Computed values

| formula | system | method | remark | Arrhenius activation energy referenced to the adsorbed state at 250 °C [eV] | log10 k_fwd (k_fwd in s⁻¹, adsorbed reactant) at 250 °C | log10 of the reverse rate constant in s⁻¹ at 250 °C | base-10 logarithm of the reactive sticking coefficient, 250 °C |
|---|---|---|---|---|---|---|---|
| amorphous SiO₂ with 4.1 OH/nm² | reaction O-H* + HfCp(OMe)3 → O-Hf(C5H5)(OMe)2* + MeOH (HfCp(OMe)3 = (cyclopentadienyl)trimethoxohafnium) at a full inhibitor layer of bis(dimethylamino)dimethylsilane (bound by SiMe2(NMe2)2 + H* → SiC4H12N* + C2H7N; 2.1 per nm²), less one molecule per cell,, supercell area 1.45 nm², p_gas = 10 Pa | transition-state theory on ωB97M-V//r2SCAN+rVV10 | not checked against measurements; one patch of a glass that a learned potential made; the reference layer relaxed to a lower form; the slab has a lower form; with estimated vibrations | 0.17 | 7.5 | 9.2 | -2.5 |